Calculated properties

* BiSb3Te6 in Cm, freestanding sheet, layer count 1: revPBE+D3(BJ) E_vac − E_CBM 4.15 eV
* Li2NbBiO6 in R-3: DFT-PBE calculated smallest direct gap 1.711 eV